PBE0-D3(BJ)//ωB97X-D3(BJ) gives the reactant complex of the gas-phase reaction Hf(CH3)2Cp2 + HOSiH2OSiH2OH → Hf(OSiH2OSiH2OH)(CH3)2Cp + CpH (singlet; path: direct proton transfer from the second OH; second reactant: a molecular model of a pair of neighbouring silanols; surface modeled: silica) (remark: not checked against measurements) an enthalpy at 298 K with respect to the infinitely separated reactants of -30.7 kJ mol⁻¹. PBE0-D3(BJ)//ωB97X-D3(BJ) predicts that the gas-phase ion-pair formation e⁻ + BCl2(hmds) → BCl2⁻ + hmds⁺ (rearranged) + e⁻ (hmds: bis(trimethylsilyl)amido) (remark: not checked against measurements) has a reaction threshold energy from thermochemistry at 0 K of 9.92 eV. RPBE//rev-vdW-DF2 gives the reaction Hf(cyclo[C(CH2)CHCHCHCH])* → Hf* + cyclo[C(CH2)CHCHCHCH]* on Hf/N-terminated HfN(100) (remark: DFT didn't follow the whole path) an activation barrier relative to the adsorbed reactant of 2.13 eV. r²SCAN on HSE06 geometries gives a defect pair of an interstitial hydrogen atom and a nitrogen atom occupying an arsenic lattice site in zinc blende gallium(III) arsenide (charge 0, spin 1/2, about C3v symmetry, nucleus: As with 4 Ga at 2.43 to 2.45 Å, 2.43 Å from the atom with the most spin, mean of 3 alike) a ⁷⁵As NQCC of 7.17 MHz and a net spin within the atom's Voronoi cell of 0.049 electrons. optB88-vdW//rev-vdW-DF2 gives cleavage of MoBr4* into MoBr3* + Br* on a tetragonal MoSi2(112) slab terminated by Si and pre-covered by 4.0 N(CH3)2 per nm² (lateral cell area: 1.24 nm²) (remark: the same calculation in rev-vdW-DF2 missed its lab check on clean surfaces' barriers; an adsorbed state may be short-lived; the surface itself rearranges; the layer rearranges into a higher form than its reference, and a lower one may exist; the path may rise further; only an estimate, as no saddle converged) an activation barrier relative to the adsorbed reactant of 1.20 eV. r²SCAN+rVV10 gives the band of the C-H stretch of CH3 bonded to N (the higher in wavenumber of 2 such; 2 modes per cell) at the reacting site before the step SiMe3* → SiMe2* + Me* (earlier: SiMe3(NMe2) dissociates at its bond to NMe2) on bare Ru(0001) (1.0 nm² cell) a mean bond length ⟨r⟩ of the stretching bonds of 1.100 Å and a longitudinal Cartesian force constant between the bonded atoms of 27.8 eV/Å². PBE0-D3(BJ)//ωB97X-D3(BJ) gives the gas-phase ligand exchange InCl3 + Si(CH3)3(N(CH3)2) → In(N(CH3)2)Cl2 + SiCl(CH3)3 (remark: not checked against measurements) an enthalpy change from reactants to products at 298 K of 29.2 kJ mol⁻¹. optB88-vdW//rev-vdW-DF2 predicts that Si2H6 on the Si-terminated (110) surface of Mo3Si precovered with 7.4 Br/nm² (lateral cell area: 1.35 nm²) (remark: the same calculation in rev-vdW-DF2 missed its lab check on clean surfaces) has an adsorption energy (negative values indicate binding) of -0.41 eV. PBE0-D3(BJ) on r²SCAN+rVV10 geometries gives one N2 molecule in vitreous ZrSiO4 (at one cell's bottleneck, in a ring of 2 Zr, 3 Si and 5 O atoms, centred 1.85 Å from the nearest atom of the undisturbed glass, closest contact N to O 2.26 Å) (remark: not checked against measurements; a learned potential made the glass) a permeation barrier (highest point on the lowest-barrier path through the glass, relative to the free gas) of 2.92 eV and an E_a for diffusion (highest transition state on the easiest route through the glass vs. the most stable site) of 2.63 eV. DD-r²SCAN predicts that Ge on Ga's site next to a vacancy of Ga in wurtzite GaN (space group P63mc) (net spin 2 μB at charge 0 and 1 μB at charge -1) (remark: the carrier changes its orbital on the way; such barriers missed their lab check, and real ones can be far lower) has a Marcus barrier for electron capture in charge state 0 of 0.71 eV and a Marcus hole-capture barrier, q = -1 of 0.53 eV. r²SCAN+rVV10//rev-vdW-DF2 gives the reaction Rh(CH2CHCHCH2)(Cp)* + O* → Rh(CH2CHCCH2)(Cp)* + OH* on Rh(111) precovered with 10.2 O per nm² (lateral cell area: 1.57 nm²) (remark: the same calculation in rev-vdW-DF2 missed its lab check on clean surfaces' barriers; the barrier may be too high, as the path starts above the reactants' lowest state; the clean surface was searched harder than the layer; the slab's lower magnetic state isn't used; the clean surface's cell may differ in width; it binds differently on the clean surface) a transition-state energy relative to that on the clean surface, both referenced to the gas phase of 2.45 eV. RPBE gives P diffusion along the coincidence interface of Cu(111) with Si-terminated 3C-SiC(111) (domain-matched at 13:9 surface unit cells, 13.9° twist, SiC carrying strains of -1.4% and -1.4%) (remark: the same calculation in r2SCAN missed its lab check; an idealized interface; may depend on the cell's width) a migration activation energy E_m of interstitial(cy) P parallel to [-101] of 0.56 eV and a migration activation energy E_m of interstitial(cy) P parallel to [1-21] of 0.56 eV. r²SCAN+rVV10 predicts that β-Si3N4(0001) with 6.0 OH and 6.0 NH per nm², after adsorbing 1.3 HCl per nm² (1.50 nm² cell) (remark: a rebuilt layer, which a real surface needn't reach; from a provisional projection; the starting surface has a lower form) has a mean ICOHP per H–N bond, added H with 1 N neighbours of -9.16 eV and an ICOBI-derived mean bond order of H–N bonds formed by added H having 1 N in the first coordination shell of 0.83. rev-vdW-DF2 on r²SCAN+rVV10 geometries predicts that one triplet O2 molecule in vitreous GeSe2 (diffusion bottleneck in a single cell, its center 2.47 Å from the closest atom of the guest-free glass, closest contact d(O–Se) = 3.01 Å) (remark: not checked against measurements; a learned potential made the glass; the search can miss sites where the gas takes an electron or reacts; the top is approximate, as no saddle converged) has a permeation barrier (highest point on the lowest-barrier path through the glass, relative to the free gas) of 0.43 eV and an E_a for diffusion (highest transition state on the easiest route through the glass vs. the most stable site) of 0.69 eV. r²SCAN+rVV10 predicts that Sr/W co-substituted Pca2₁ HfO2 (Sr on 3.12% of cation sites, W on 3.12% of cation sites) (cell relaxed to zero stress, single Hf30SrWO64 SQS, all units switched together through Pbcm, oxygen penetrating the cation planes) (remark: not checked against measurements) has a ferroelectric switching energy barrier of 158.3 meV per formula unit, a total energy change on polarization reversal with the dopant configuration frozen of 1.1 meV per formula unit and a P_s along c (ΔP/2) of 68.3 μC/cm2. rev-vdW-DF2//r²SCAN+rVV10 predicts that the reaction O-H* + B(OEt)3 → O-B(OEt)2* + EtOH (first ligand exchange) on hydroxylated α-Al2O3(0001) slab carrying 15.3 bridging OH groups per square nanometre (lateral cell size 1.37 nm²) (remark: r2SCAN+rVV10 missed its lab check on barriers) has an intrinsic activation energy (adsorbed state to transition state) of 0.46 eV, a relative energy of the TS (separated reactants = 0) of -0.47 eV, an E_a,rev (from adsorbed products) of 0.51 eV and an overall E_a (max. rise from any state to a later state, incl. desorption) of 0.79 eV. G0W0@ωB97X-D3(BJ)//ωB97X-D3(BJ) predicts that gaseous MoI5 (name: molybdenum pentaiodide) (remark: not checked against measurements) has an ionisation energy of occupied level 13, counted from the highest, degenerate levels grouped of 12.4 eV, an ionisation energy of occupied level 14, counted from the highest, degenerate levels grouped of 12.4 eV, an ionisation energy of occupied level 15, counted from the highest, degenerate levels grouped of 20.7 eV, an ionisation energy of occupied level 16, counted from the highest, degenerate levels grouped of 21.4 eV and an ionisation energy of occupied level 17, counted from the highest, degenerate levels grouped of 21.9 eV. HISS predicts that chlorine at a substitutional site in cubic diamond (carbon) (net spin moment: 3 μB for charge 0, 2 μB for charge -1) (remark: the spin is unsure; such values missed their lab check) has a classical (Franck-Condon) emission energy for radiative electron capture at charge 0 of 0.96 eV, a vertical excitation energy from the defect level to the CBM, initial charge state -1 of 1.94 eV, a vertical photoluminescence energy for hole capture at charge -1 of 4.08 eV and an E_opt (vertical), hole photoionization to the valence band from charge 0 of 5.06 eV. r²SCAN with a full core hole predicts that an O atom (neighbours Zn at 1.95 Å (which has 4 O), Zn at 1.98 Å (3 O), Ga at 2.00 Å (4 O), Zn at 2.10 Å (4 O); 2.28 Å from the defect) at an O vacancy (charge 0; the missing O was bonded to 2 Ga and 2 Zn; nearest metals Ga at 1.5 Å, Zn at 1.5 Å, Ga at 1.9 Å, Zn at 2.9 Å and Ga at 3.5 Å) in amorphous Ga-Zn oxide (Ga:Zn = 1:2) (1 eV broadening, energy scale calibrated to ZnO's measured peak) (remark: not checked against measurements; a learned potential made the glass) has a peak absorption cross section at the oxygen K edge (1st peak out of 4) of 0.68 Mb, an O K-edge absorption cross section at the 2nd of 4 peaks of 1.05 Mb, a σ_peak (O K-edge XAS, peak 3 of 4) of 0.58 Mb and an O K-edge absorption cross section at the 4th of 4 peaks of 0.49 Mb. LAK on r²SCAN geometries predicts that MgZnO2 in space group Pmc2₁ doped to 2.6×10²¹ cm⁻³ with W on the Zn sublattice (12.5% of sites) (ordered alloy, periodic neutral dopants, undoped r2SCAN lattice parameters, site sym. m, w/o SOC) (remark: not checked against measurements; the host is distorted throughout the cell; another form is close in energy, and other methods may prefer it; the valence band edge is ill-defined) has a mean energy of the second-lowest minority-spin tungsten d level in the conduction band above the valence band maximum of 7.50 eV, an onset of the second-lowest minority-spin W-d level in the conduction band above E_VBM of 6.41 eV, a top of the second-lowest minority-spin W d level in the conduction band above the valence band edge of 9.03 eV, a filling of the second-lowest minority-channel W d resonance in the conduction band of 0.0 % and a fraction on W of the second-lowest minority-spin W d level in the conduction band of 35 %. r²SCAN+rVV10 on rescaled rev-vdW-DF2 geometries gives one rhodium atom incorporated on the tantalum sublattice of TaSi2 at 1.2 Å below the silicon-terminated (10-12) face (remark: the same calculation in rev-vdW-DF2 missed its lab check on pure metals) a Rh-for-Ta substitution energy vs. solid rhodium and tantalum of -0.02 eV and an E_seg (vs. equivalent site 4.2 Å deep, negative when this site is preferred) of -1.05 eV. r²SCAN+rVV10 gives scandium-doped rocksalt ZnO, dopant site fraction 12.5%, compensating cation-vacancy site fraction 6.25% (fully relaxed, single Zn39Sc6O48 SQS) an effective coordination of Sc atoms of 5.9, an average bond length l_av of Sc of 2.107 Å, an effective coordination of Zn atoms of 5.7, an average bond length l_av of Zn of 2.116 Å, an effective coordination of O atoms of 5.5 and an average bond length l_av of O of 2.117 Å. ωB97M-V/SMD//B3LYP-D4 predicts that the aqueous oxidation of the Si-Si bond of SiH3-SiH3 (a cluster model of silicon) by HO2⁻ (no further explicit waters, etchant at 1 mol/L, multistep oxidation) (remark: this method missed its lab check; with so few waters the separated reactants lie too high, so the etchant seems too reactive) has a Gibbs energy ΔG of the post-reactive complex relative to the reactants at infinite separation (25 °C) of -521.8 kJ mol⁻¹. PBEsol ΔSCF on r²SCAN geometries gives an Al atom (bonded to 1 O at 1.85 Å and 6 Ti at 2.73 to 2.85 Å; bonded to the added O; 0.3 Å into the electrode from the electrode's outer plane) at interstitial O (1.2 Å outside the electrode's outer plane) in a stack of amorphous HfO2 capacitor with Ti3AlC(001) electrodes (remark: atoms' shifts narrowly missed their lab check; one small model of the interface; includes a wider rearrangement of the stack; the stack's own moments are left out; the frozen core made Al's shifts 12% off in test molecules) an Al 2p BE shift vs. the mean BE inside the defect-free electrode of 0.06 eV, an initial-state contribution to the Al 2p core-level shift relative to the mean line position inside the electrode without the defect of 0.02 eV and a screening contribution to the Al 2p binding-energy shift, referenced to the average inside the electrode of the defect-free stack of 0.04 eV. r²SCAN ΔSCF on r²SCAN+rVV10 geometries predicts that a C atom (bonded to 3 H and N, and to Ti of the surface; one of 2 alike) of intact adsorbed Ta(NMe2)5 on clean (001) face of TiSi2 in the C54 structure (surface coverage 0.64 nm⁻²) (remark: its lab check passed, but had no case like this; the thin slab distorts; the surface is metastable, as it has a lower form; at best metastable, as a reacted form is lower) has a C 1s core-level binding energy (CLBE, Fermi-level reference, aligned to one measured peak) of 285.90 eV. ωB97M-V/SMD//B3LYP-D4 gives the AlF2(H2O)-NHAl(OH)2(H2O) + H2O2(aq) Al-N bond-cleavage step without O-O scission, on a cluster model of AlN (explicit solvation by 3 further H2O, 1 mol dm⁻³ etchant, mechanism in which the metal first coordinates the new ligand) (remark: this method missed its lab check; includes the metal's uptake of water; the metal may hold too few waters; forms with a further bridge, which can be much lower, were left out) a ΔG_RC relative to isolated reactants (T = 25 °C) of -20.9 kJ mol⁻¹, a Gibbs free energy change at 25 °C from the separated reactants to transition state 1 (Al-O bond-forming step) of 12.6 kJ mol⁻¹, a ΔG(separated reactants → intermediate) at 25 °C, with the bond still intact and a new ligand other than water on the metal of -10.7 kJ mol⁻¹, a ΔG_TS2 (Al-N breaking + H transfer, T = 25 °C, relative to the free reactants) of 43.1 kJ mol⁻¹ and a Gibbs energy ΔG of the post-reactive complex relative to the reactants at infinite separation (25 °C) of -52.7 kJ mol⁻¹. ωB97M-V/SMD//B3LYP-D4 predicts that the second transition state for Hf–O bond cleavage in HfF3-OHf(OH)3 (HfO2 cluster model) by HF in aqueous solution (3 further explicit waters, etchant at 1 mol/L, a path on which the metal first binds the new group; at this point: Hf-O breaks) has a Hf-O Wiberg bond order (bond to the leaving group) of 0.06, an IAO atomic charge at the Hf centre of 1.95 e and an IAO charge on the leaving O of -0.84 e. HSE06-D3(BJ)//r²SCAN+rVV10 predicts that the etch step (*O)SiF3 + FNO(g) → *ONO + SiF4(g) (FNO breaking the last Si-O back bond; once the site has reacted with 2 HF) on amorphous SiO2 with 4.1 F per nm² (at the Si that starts bonded to F at 1.56, F at 1.57, F at 1.57 and O at 1.60 Å, whose 1.60 Å bond breaks, 1.45 nm² cell) (remark: r2SCAN+rVV10 missed its lab check on barriers; a better way to the gas may need less; a lower path may exist; one patch of a glass that a learned potential made; one site of one small amorphous model; the surface is metastable, as it has a lower form) has an overall E_a (max. rise from any state to a later one, incl. desorption) of 0.73 eV. r²SCAN ΔSCF on r²SCAN+rVV10 geometries gives a Ta atom (in Cl4Ta; bonded to 4 Cl, and to O of the surface) of the adsorbed product of the step O-H* + TaCl5 → O-TaCl4* + HCl on amorphous Ta2O5 with 4.7 OH groups/nm² (surface coverage 0.79 nm⁻²) (remark: its lab check passed, but had no case like this; one small patch, and a learned potential made the glass; the surface is metastable, as it has a lower form; the product may have lower forms; less sure for a transition metal in a compound) a ΔE_B(Ta 4f7/2) relative to the substrate line of 0.31 eV, an initial-state component of the Ta 4f7/2 binding energy shift with respect to the substrate line of 0.12 eV and a final-state term of ΔE_B(Ta 4f7/2) relative to the substrate peak of 0.19 eV. r²SCAN on HSE06 geometries gives a defect pair of a sulfur atom occupying a nitrogen lattice site and an oxygen atom occupying a nitrogen lattice site in w-aluminium nitride (charge +1, spin 1/2, about C1 symmetry, nucleus: Al with 2 N at 1.86 to 1.87 Å, 1 O at 1.97 Å and 1 S at 2.28 Å, with the most spin) (remark: this charge is never the stable one; the sign means little, as η is near 1) a ²⁷Al quadrupolar coupling constant of -8.34 MHz. r²SCAN + Kubo-Greenwood on PBEsol geometries gives randomly placed Zn atoms on Al sites in Al (space group Fm-3m) (12.0 per 100 lattice sites, atoms at rest, averaged over directions) a residual (zero-temperature) resistivity of 2.0 μΩ·cm and a concentration-normalised residual resistivity of the defects of 0.17 μΩ cm per % of sites. r²SCAN predicts that H_i in a-In-W-O (In:W = 14:1) (remark: a learned potential made the glass; not checked against measurements; the RPA puts such levels lower in energy; single trapped electrons weren't searched, and may be lower in hybrids) has a standard deviation across defect sites of the +1/-1 thermodynamic transition level (non-hydride configurations excluded at charge -1) of 0.15 eV.